Simulation summary

Within DFT (r2SCAN), TaAs6O12 in No. 148 is found to have a shear elastic modulus of 13 GPa and a modulus of elasticity of 32 GPa. CuGaTeO6 in No. 102 was studied in r²SCAN+U, where its shear elastic modulus equals 105 GPa and its modulus of elasticity equals 269 GPa. Mg2CdTe3 in No. 36 was studied in DFT (r2SCAN), where its shear elastic modulus equals 13 GPa and its modulus of elasticity equals 36 GPa. Cu2GeTe2Se in No. 9 was studied in DFT (r2SCAN), where its shear elastic modulus equals 25 GPa and its modulus of elasticity equals 66 GPa. strontium aluminate (SrAl2O4) in No. 14 was studied in DFT (r2SCAN), where its shear elastic modulus equals 47 GPa and its modulus of elasticity equals 121 GPa. CuGaTeSe in No. 25 was studied in DFT (r2SCAN), where its shear elastic modulus equals 29 GPa and its modulus of elasticity equals 75 GPa. Within r²SCAN+rVV10, half-Heusler TiPtSn in F-43m is found to have a shear elastic modulus of 64 GPa and a modulus of elasticity of 169 GPa. Ba4GeP4 in No. 218 was studied in r²SCAN+rVV10, where its shear elastic modulus equals 23 GPa and its modulus of elasticity equals 59 GPa.